When the reaction CH3OH* → CH3* + OH* on Ru(0001) precovered with 1.3 (EtCp) per nm² (1.59 nm² cell) is calculated with r2SCAN+rVV10//rev-vdW-DF2 (remark: the same calculation in rev-vdW-DF2 missed its lab check on clean surfaces' barriers; only an estimate, as no saddle converged; the clean surface's cell may differ in width), the ΔE_TS relative to the clean surface (gas-phase reference for both) is -0.32 eV.

We ran rev-vdW-DF2 on the reaction H2* → 2 H* on Mo(110) precovered with 2.3 PhEt per nm² (1.75 nm² cell, PhEt: ethylbenzene) (remark: this method missed its lab check on clean surfaces' barriers; the clean surface's cell may differ in width) and found that its ΔE_TS relative to the clean surface (gas-phase reference for both) is 0.00 eV.